Computed values

[r²SCAN+U+rVV10] FeOsCl₈ (C2/c, #15): density = 3.70 g cm⁻³, decomposition energy (negative if stable) = -3 meV/atom
[r²SCAN] Zr₆CoSn₂ (P6̄2m, #189): heat of formation = -0.45 eV per atom
[r²SCAN] Ti₂V₃Si (P6₃/mmc, #194), no spin: bulk elastic modulus = 160 GPa
[r²SCAN+rVV10] Li₁₀Pd₃Si₂ (Cm, #8): heat of formation = -0.35 eV per atom
[r²SCAN] KPF₆ (R3̄, #148): total magnetic moment per atom = 0.00 μB/atom
[HSE06] LiSrVO₄ (Cc, #9): calculated min. direct gap = 5.64 eV
[r²SCAN] AgRhF₆ (P1̄, #2): calculated band gap = 0.11 eV
[PBE] NiAs-type TiSe (P63/mmc) (remark: metallic, and in good metals electrons carry most of the heat): Debye sound velocity = 3.61 km s⁻¹, maximum sound velocity over all directions = 6.72 km s⁻¹, minimum acoustic velocity v_min over all propagation directions = 2.51 km s⁻¹, longitudinal acoustic impedance of the polycrystalline aggregate = 35.4 MRayl, Cahill–Watson–Pohl κL,min at T = 300 K = 0.92 W/(m K)
[r²SCANh] Ac₂TiO₂N₂ (Imm2, #44): total magnetic moment per atom = 0.00 μB/atom
[HSE06] LuAgOSe (P4bm, #100): calculated min. direct gap = 2.24 eV
[r²SCAN] Ba₆V₂W₂O₁₇ (R3m, #160): total magnetic moment per atom = 0.00 μB/atom
[r²SCAN+rVV10] AgPbSF (Cmme): density = 7.83 g cm⁻³, decomposition energy (negative if stable) = 6 meV/atom, cohesion energy = 3.73 eV per atom
[r²SCAN] BiRhTe (P213): atomic volume = 23.6 A^3/atom
[PBE] LiSc₇Mg₂ (P6̄m2, #187): atomic volume = 24.3 A^3/atom
[r²SCAN+D4] BiO2 (C2/c): heat of formation = -1.13 eV per atom
[PBE] Li₂HgO₂ (I4/mmm, #139): total magnetic moment per atom = 0.00 μB/atom